Computed values

At the DFT (r2SCAN) level, a B–S defect pair (B_{Ga}–S_{N}) in wurtzite gallium mononitride [P6₃mc, no. 186] (charge +1, Cs symmetry, local vibrational mode: the 5th highest of 8, in a phonon gap) shows a share of the mode's kinetic energy (on an N 1.59 Å from the defect's B, the higher in share of 2 such) of 0.28, a share of the mode's kinetic energy (on an N 1.59 Å from the defect's B, the lower in share of 2 such) of 0.26, a share of the mode's kinetic energy (on the defect's B) of 0.20, a share of the mode's kinetic energy (on an N 1.60 Å from the defect's B) of 0.07, a share of the mode's kinetic energy (on an S 2.09 Å from the defect's B) of 0.04 and an angle of the motion from the c axis (for the defect's B) of 86 degrees.
According to DFT (r2SCAN), a P–vacancy defect pair (P_{Si}–v_{Si}) in 4H-carborundum (4H polytype, charge -3, Cs symmetry, local vibrational mode: the 3rd highest of 3 found about its light atoms, mostly of atoms other than the defect's P, in a phonon gap) (remark: the defect has a further local mode, which wasn't calculated) has a share of the mode's kinetic energy (on a C 1.85 Å from the defect's P, the higher in share of 2 such) of 0.51, a share of the mode's kinetic energy (on a C 1.84 Å from the defect's P) of 0.08, a share of the mode's kinetic energy (on a C 1.85 Å from the defect's P, the lower in share of 2 such) of 0.07 and a share of the mode's kinetic energy (on a nearby C) of 0.04.
According to DFT (r2SCAN), As on Ga's site next to interstitial H in zinc-blende GaAs [F-43m] (charge -1, C3v symmetry, local vibrational mode: the highest of 2, mainly a stretch of As-H) has a share of the mode's kinetic energy (on the defect's H) of 0.99 and an angle of the motion from a ⟨111⟩ direction (for the defect's H) of 0 degrees.
According to DFT (r2SCAN), a C–Ga defect pair (C_{O}–Ga_{Zr}) in monoclinic zirconium(IV) oxide [P2₁/c, no. 14] (charge +3, at a 3-fold site of O, C1 symmetry, local vibrational mode: the highest of 3, an asymmetric O-C-O stretch) has a share of the mode's kinetic energy (on the defect's C) of 0.68, a share of the mode's kinetic energy (on an O 1.27 Å from the defect's C, the higher in share of 2 such) of 0.18 and a share of the mode's kinetic energy (on an O 1.27 Å from the defect's C, the lower in share of 2 such) of 0.14.